First-principles data

compound; system; method; remark; reaction energy (from the separated reactants to the adsorbed products) [eV]; reaction energy (from the separated reactants to the separated products) [eV]
a-HfO2 with an OH site density of 6.7 sites/nm²; "reaction [C6H6N]* + LaCp3 → C5H5* + [C6H6N]La(C5H5)2 (LaCp3 = tris(cyclopentadienyl)lanthanum) at a full inhibitor layer of aniline (bound by aniline + OH* → C6H6N* + H2O; 4.2 per nm²), 1.19 nm² cell"; optB88-vdW//r2SCAN+rVV10; "not checked against measurements; one patch of a glass that a learned potential made"; 0.17; 1.86